{"compound": "TaV2P", "space_group": "Cmcm", "method": "r²SCAN", "electronic density of states at the Fermi level N(E_F) [per eV per atom]": 0.49}
{"compound": "monoclinic Na2Fe(SO4)2·4H2O", "space_group": "P21/c, monoclinic", "method": "r²SCAN+U", "main component V_zz of the EFG tensor at Na [×10²¹ V/m²]": -0.68, "asymmetry parameter η of the Na EFG tensor": 0.34, "absolute value of the nuclear quadrupole coupling constant of sodium [MHz]": 1.72, "highest NQR transition frequency for Na [MHz]": 0.877, "main component V_zz of the EFG tensor at Fe [×10²¹ V/m²]": 19.9, "asymmetry parameter η of the Fe EFG tensor": 0.49}
{"compound": "monoclinic Bi2CuO7S", "space_group": "C2/c, monoclinic", "method": "r²SCAN shifted to the HSE06 gap", "optical absorption edge at 1 μm⁻¹ (direct transitions only) [eV]": 3.94, "theoretical E_onset − E_g [eV]": 0.02, "optical absorption edge at 10 μm⁻¹ (direct transitions only) [eV]": 3.98, "α at 589 nm (direct transitions only) [per μm]": 0.00, "ideal solar cell efficiency for a 0.5 μm thick absorber with direct absorption only [%]": 0.1}
{"compound": "cubic HgNi4Np", "space_group": "F-43m, cubic", "method": "r²SCAN", "perceptual lightness L*": 80, "CIE a*": 1, "b* (CIELAB color)": 2, "C*": 2}